DFT results

Within r2SCAN meta-GGA, NaCm3SiS7 [P63, hexagonal] is found to have a V/N of 21.4 Å³ per atom. Within r²SCAN+rVV10, C16H13NO7Zn [P-1, triclinic] is found to have a V/N of 9.2 Å³ per atom. Within r2SCAN meta-GGA, N2 Sb1 Sc4 Sn1 [P-6m2, hexagonal] is found to have a V/N of 16.9 Å³ per atom. Within r2SCAN meta-GGA, Co8 Ni1 Y3 [R-3m, rhombohedral] is found to have a V/N of 14.7 Å³ per atom. lithium metaplumbate (Li2PbO3) [C2/c, monoclinic] was studied in r2SCAN meta-GGA, where its V/N equals 10.8 Å³ per atom. Within r2SCAN meta-GGA, LiCu3Br4 [I-42m] is found to have a V/N of 23.1 Å³ per atom. Li3 S3 Sm1 [R-3, rhombohedral] was studied in r2SCAN meta-GGA, where its V/N equals 20.0 Å³ per atom. Within r²SCAN+rVV10, In1 La1 S3 [P21/m, monoclinic] is found to have a V/N of 26.3 Å³ per atom.